compound	symmetry	method	result
Bi4La14O12S15	C2/m, no. 12	r2SCAN+rVV10	volume per atom 22.3 Å3/atom
(210) FeMoTi2 surface	Fm-3m, no. 225	DFT (r2SCAN)	work function 3.91 eV
(011) Al2Pt3Pd2 surface	Ibam, no. 72	DFT (r2SCAN)	work function 4.90 eV
(001) Th3Co2N5 surface	Immm, no. 71	DFT (r2SCAN)	r2SCAN-calculated energy of nondissociative adsorption of H2 -0.08 eV
Cs6PtGa4S10	Immm	DFT (r2SCAN)	magnetic moment per atom 0.00 μB/atom
Cr3Si5B	Cmcm, no. 63	DFT (PBEsol)	ρ 5.22 g/cc; decomposition energy ΔEd (compound minus competing phases) 34 meV atom⁻¹; DOS(EF) 0.24 per eV per atom
Rb3Sc8S12	C2/m	r2SCAN+rVV10	magnetic moment per atom 0.00 μB/atom
Zn13Al3	P-6m2	r2SCAN+rVV10	volume per atom 14.6 Å3/atom
Cd2O(O2)	P21/c	DFT (r2SCAN)	magnetic moment per atom 0.00 μB/atom
ZrLuN2	R-3m, no. 166	DFT (r2SCAN)	volume per atom 12.5 Å3/atom
PdSb32O47	P1	HSEsol	volume per atom 16.5 Å3/atom
Sn2TeSe3	R-3m	r2SCAN+rVV10	heat of formation -0.35 eV atom⁻¹
(0001) WSiP3 surface	P-3m1, no. 164	DFT (r2SCAN)	VBM depth below vacuum 5.23 eV
Sn6Zr5Se16	Cm, no. 8	rev-vdW-DF2	ρ 5.59 g/cc; decomposition energy ΔEd (compound minus competing phases) 25 meV atom⁻¹; DOS(EF) 0.22 per eV per atom
PtSiS	Pca2_1, no. 29	r2SCAN+rVV10	volume per atom 16.2 Å3/atom
Ba3Sr2O8F2	C2/m, no. 12	DFT (r2SCAN)	bulk elastic modulus 76 GPa